Calculated properties

According to DFT-HSE06, a (112̄0)-cut slab of Rb₂K₂BeAs₂ (about 8 Å thick (on the ordered crystal's own axes), with Fe for the outermost Be) has a theoretical bandgap energy of 0.73 eV.

According to SevenNet-0 (machine-learned potential), the point defect Sb_Bi⁰ in SrZnBiSb [C2/m, no. 12] (32-atom cell, from the pure elements) has a defect formation energy of -0.12 eV.

According to PBEsol+D3, Ga₃Al₃Sb₂PAs₃ (010) [Cm, no. 8] (18.4 Å film) has an ionization energy of 4.81 eV.

At the DFT-r2SCAN level, the point defect Br_Se in a sheet of PtSSe (1 in 12) (remark: doubtful) shows an E_vac − EF of 5.07 eV.